initially bare InP(110), after adsorbing 10.9 Cl per nm², 1.47 nm² cell by r2SCAN+rVV10 (remark: a rebuilt layer, which a real surface needn't reach) → number of broken back bonds per cell 18